Simulation summary

Calculations on PdB2O4 [I-42d, No. 122] with r2SCAN yield an average phonon frequency of the Pd atoms of 209 cm-1, an average phonon frequency of the B atoms of 846 cm-1 and an average phonon frequency of the O atoms of 618 cm-1.
With r2SCAN+rVV10, we obtain for CaLa2Se4 [P2/m, No. 10] an average phonon frequency of the Ca atoms of 161 cm-1, an average phonon frequency of the La atoms of 111 cm-1 and an average phonon frequency of the Se atoms of 124 cm-1.
With r2SCAN+rVV10, we obtain for Cd2ZnSe2S [Cmc21, No. 36] an average phonon frequency of the Cd atoms of 100 cm-1, an average phonon frequency of the Zn atoms of 146 cm-1, an average phonon frequency of the Se atoms of 152 cm-1 and an average phonon frequency of the S atoms of 259 cm-1.
With r2SCAN+rVV10, we obtain for K2AuP [Cmcm, No. 63] an average phonon frequency of the K atoms of 110 cm-1, an average phonon frequency of the Au atoms of 70 cm-1 and an average phonon frequency of the P atoms of 232 cm-1.
With r2SCAN, we obtain for MnRh2S4 [Fd-3m, No. 227] an average phonon frequency of the Mn atoms of 172 cm-1, an average phonon frequency of the Rh atoms of 197 cm-1 and an average phonon frequency of the S atoms of 293 cm-1.
With r2SCAN, we obtain for Mg2RhIrO8 [Cmmm, No. 65] an average phonon frequency of the Mg atoms of 314 cm-1, an average phonon frequency of the Rh atoms of 260 cm-1, an average phonon frequency of the Ir atoms of 206 cm-1 and an average phonon frequency of the O atoms of 467 cm-1.
Calculations on CaLa2Te4 [P2/m, No. 10] with r2SCAN+rVV10 yield an average phonon frequency of the Ca atoms of 153 cm-1, an average phonon frequency of the La atoms of 102 cm-1 and an average phonon frequency of the Te atoms of 91 cm-1.
Calculations on yttrium oxychloride [R-3m, No. 166] with r2SCAN+rVV10 yield an average phonon frequency of the Y atoms of 193 cm-1, an average phonon frequency of the O atoms of 424 cm-1 and an average phonon frequency of the Cl atoms of 185 cm-1.
Calculations on ZnMnO2 [I-42d, No. 122] with r2SCAN+U yield an average phonon frequency of the Zn atoms of 180 cm-1, an average phonon frequency of the Mn atoms of 192 cm-1 and an average phonon frequency of the O atoms of 429 cm-1.
Calculations on EuZnAsF [P4/nmm, No. 129] with r2SCAN yield a DOS-weighted average phonon frequency ωav of 155 cm-1, a first-moment Debye temperature of 298 K, a maximum phonon gap width Δω_max of 17 cm-1, a zero-point energy of 28.9 meV/atom and a cv at 298 K of 0.303 kJ/(kg K).
Calculations on Li2MnF5 [C2/c, No. 15] with r2SCAN+U yield an average phonon frequency of the Li atoms of 341 cm-1, an average phonon frequency of the Mn atoms of 304 cm-1 and an average phonon frequency of the F atoms of 292 cm-1.
With r2SCAN+rVV10, we obtain for AgGaSnSe4 [I-4, No. 82] an average phonon frequency of the Ag atoms of 77 cm-1, an average phonon frequency of the Ga atoms of 172 cm-1, an average phonon frequency of the Sn atoms of 143 cm-1 and an average phonon frequency of the Se atoms of 146 cm-1.